Simulation summary

* OH-terminated α-cristobalite SiO₂(101) with 4.9 single Si-OH groups per nm², band of the bend of OH bonded to Si (mixed with the bend of OH bonded to Mo; Mo-O stretch of O bonded to Mo; the higher in wavenumber of 2 such; one mode per cell) at the reacting site after the step O-MoOCl3* + H2O → O-MoOCl2(OH)* + HCl (earlier: MoOCl4 binds at O-H and loses Cl as HCl), cell area 1.6 nm²: r2SCAN+rVV10 (remark: the product may have lower forms) assigned motion's contribution to the vibrational band 24 %